Calculated properties

Compound  Symmetry  Functional  Remark  Computed band gap [eV]  experiment
orthorhombic ordered In0.5Ga0.5Br  Pmma, #51  HSE  -  1.09  -
RbVMoCl6  P3m1  HSE  -  2.73  -
tetragonal Sr2SO4F2  I-42m, #121  r²SCAN  -  5.52  -
tetragonal Mn4Ba2As2Te3  I4/mmm, #139  HSE  -  1.45  -
trigonal Re2CaO8  P-3m1, #164  optB86b-vdW  -  3.95  -
orthorhombic TaNa3Se2S2  Fmm2, #42  G0W0 with spin-orbit coupling  -  3.33  -
rhombohedral BaCsF3  R-3, #148  HSE  -  7.58  -
BaCu2ThTe4  Cm  HSEsol  -  1.21  -
monoclinic PbNaP2Se6  Pc, #7  r²SCAN  -  0.00  -
monoclinic Cu3Cs4F10  C2, #5  r²SCAN  -  1.24  -
hexagonal Bi2MnGd6  P-62m, #189  r²SCAN  -  0.00  -
CsCoO2  P21  r²SCAN+U  -  1.88  -
TlAsTe2  R-3m  r²SCAN+rVV10  -  0.29  TlAsTe2 (amorphous): optical gap = 0.62 eV (300 K)
rhombohedral Pt3SrBaLi  R3m, #160  rev-vdW-DF2  -  0.00  -
trigonal ZnYAsTe  P3m1, #156  HSE06 with spin-orbit coupling  -  0.68  -
hexagonal PbCuGd  P63mc, #186  r²SCAN  -  0.00  -
rhombohedral ZrCsAsS  R3m, #160  HSE  -  0.81  -
orthorhombic Cd2AgTlSe4  Pmn21, #31  HSE  -  0.75  -
monoclinic LaSiP3  P21, #4  HSE  -  1.13  -
tetragonal Hg2CuCsSe3  P42/mmc, #131  HSE  -  0.00  -
triclinic PtCuF6  P-1, #2  GGA-PBE  -  0.00  -
KAgCu2Cl4  I222  r²SCAN+rVV10  -  1.96  -
tetragonal Ca4P2O  I4/mmm, #139  HSE  -  2.01  -
RhPSe  P213  HSE  -  1.85  -
rhombohedral CdKP7  R3, #146  r²SCAN  -  1.72  -
NiCO3  R-3c  GGA-PBE  -  1.65  -
ErBr3  R-3  vdW-DF3-opt2  4f levels left out  3.77  -
monoclinic Cu3Li2NaO6  C2/m, #12  r²SCAN  -  0.76  -
tetragonal Al2LiNaTe4  I-4, #82  DD-RSH-CAM with spin-orbit coupling  -  3.53  -
hexagonal BaO  P63/mmc, #194  r²SCAN  -  2.53  BaO (Fm-3m): band gap = 4.2 eV (single crystal)
rhombohedral Mo4VB14  R-3m, #166  GGA-PBE  -  0.00  -
monoclinic Pt2SeBr2  C2/c, #15  DD-r²SCANH with spin-orbit coupling  -  1.71  -